Simulation summary

1. PtCuZn3Sn2 in P6_3/mmc, #194, neutral Sn vacancy, 42-atom host supercell, chemical potentials taken from the elemental phases: r2SCAN+rVV10 E_form 1.25 eV
2. FeCo5Al4 (110) in P4/mmm, #123, 8.0 Å thick: DFT-r2SCAN (remark: doubtful) work function φ 4.89 eV